Compound & Space group & Case & Functional & Remark & E$_{surf}$ [J/m2] \\
\hline
PdAgO$_2$ & C2/m, #12 & (100) surface, slab thickness = 17.2 Å & MACE-MPA-0 (machine-learned potential) & - & 0.89 \\
ZrCoGe & Pnma & (001) surface, 3.6 Å film & DFT-PBEsol & - & 2.34 \\
GaTaO$_4$ & Pna2$_1$, #33 & (100) surface, slab thickness = 8.4 Å & DFT-r2SCAN & - & 1.23 \\
CsRbPtC$_2$ & P3m1, #156 & (11$\bar{2}$0) surface, slab thickness = 5.5 Å & DFT (LDA) & doubtful: it includes the strain energy of another functional's geometry & 0.24 \\
GaAl$_2$As$_3$ & Cmc2$_1$, #36 & (110) surface, slab thickness = 12.0 Å & DFT-PBEsol & - & 0.67 \\
RbLiHgF$_6$ & P312, #149 & (11$\bar{2}$0) surface, slab thickness = 10.8 Å & DFT-r2SCAN & doubtful: it includes the strain energy of another functional's geometry & 0.20 \\
Ca$_2$Nb$_2$O$_7$ & C2/m, #12 & (110) surface, slab thickness = 16.4 Å & MACE-MPA-0 (machine-learned potential) & - & 0.66 \\
MgCd$_2$ZnS$_4$ & R3m, #160 & (11$\bar{2}$0) surface, slab thickness = 6.0 Å & r²SCAN+SOC & doubtful: it includes the strain energy of another functional's geometry & 0.53 \\
Pt$_6$Pd$_5$Ga & Immm, #71 & (001) surface, slab thickness = 11.7 Å & PET-OMat-S (machine-learned potential) & - & 1.66 \\
Sc3RhGa3Si2 & P-62m & (10-10) surface, 22.6 Å film & HSE12 & doubtful: it includes the strain energy of another functional's geometry & 1.43 \\
Mg$_2$In$_5$Bi & Pbam, #55 & (100) surface, slab thickness = 10.2 Å & DFT-PBEsol & doubtful: the cells may differ in a second way, such as a distortion that only some of them made, so their differences needn't come from the stated change & 0.50 \\
La3Co & Pnma & (001) surface, 6.5 Å film & AM05 & doubtful: it includes the strain energy of another functional's geometry & 1.08 \\
CaMgIn & P$\bar{6}$2m, #189 & (10$\bar{1}$0) surface, slab thickness = 6.9 Å & DFT-HSE06 & doubtful: it includes the strain energy of another functional's geometry & 0.86 \\
ordered Cd$_{0.8}$Zn$_{0.2}$Te & Cm, #8 & (010) surface, slab thickness = 4.5 Å & DFT-r2SCAN & - & 0.23 \\
Ti$_2$V$_2$GaS$_8$ & Imm2, #44 & (110) surface, slab thickness = 4.8 Å & DFT-HSE06 & doubtful: it includes the strain energy of another functional's geometry & 0.29 \\
Cs3ClBr2 & P-3m1 & (10-10) surface, 13.0 Å film & DFT-r2SCAN & - & 0.28 \\
IrTe5 & C2/m & (010) surface, 10.2 Å film & MS1 & doubtful: it includes the strain energy of another functional's geometry & 0.58 \\
ordered In$_{0.5}$Al$_{0.5}$Se & Cc, #9 & (010) surface, slab thickness = 13.0 Å & DFT-r2SCAN & doubtful: it includes the strain energy of another functional's geometry & 0.23 \\
Ag$_6$Al & R$\bar{3}$, #148 & (0001) surface, slab thickness = 11.6 Å & DFT-PBEsol & - & 1.05 \\
NiAu$_4$Sn$_{10}$ & R$\bar{3}$m, #166 & (0001) surface, slab thickness = 19.9 Å & DFT-r2SCAN & - & 0.33 \\
Ti$_6$MoCo$_5$ & Immm, #71 & (001) surface, slab thickness = 6.3 Å & DFT-PBEsol & - & 2.24 \\
ZrTiAs & I4/mmm, #139 & (100) surface, slab thickness = 5.6 Å & DFT-PBEsol & - & 2.11 \\
V$_4$ZnAlC$_2$ & P$\bar{6}$m2, #187 & (11$\bar{2}$0) surface, slab thickness = 4.3 Å & DFT-r2SCAN & - & 2.70 \\
Pb3Sn2Se5 & Immm & (001) surface, 10.7 Å film & PET-MAD-S 1.6 (machine-learned potential) & - & 0.45 \\
SrMg$_2$AuGa & I4mm, #107 & (100) surface, slab thickness = 6.6 Å & HSEsol & doubtful: it includes the strain energy of another functional's geometry & 0.88 \\
Y$_3$ScAg$_2$ & P4/mmm, #123 & (110) surface, slab thickness = 10.0 Å & HSE03 & doubtful: it includes the strain energy of another functional's geometry & 0.98 \\
Pd$_6$Zn$_2$B & Fm$\bar{3}$m, #225 & (111) surface, slab thickness = 4.6 Å & DFT-r2SCAN & - & 1.43 \\
RuPt & P4/mmm, #123 & (110) surface, slab thickness = 9.5 Å & DFT-PBEsol & - & 2.78 \\
Ag$_4$CuS$_2$ & R$\bar{3}$m, #166 & (0001) surface, slab thickness = 21.3 Å & vdW-DF3-opt2 & doubtful: it includes the strain energy of another functional's geometry & 0.32 \\
La$_2$RhPtP$_2$ & P$\bar{6}$m2, #187 & (11$\bar{2}$0) surface, slab thickness = 4.1 Å & DFT-r2SCAN & - & 1.34 \\
Ta3W4Mo2 & P-3m1 & (0001) surface, 16.5 Å film & DFT-r2SCAN & - & 3.51 \\
K$_2$NaSbO$_4$ & I$\bar{4}$, #82 & (100) surface, slab thickness = 12.2 Å & DFT-PBEsol & - & 0.29 \\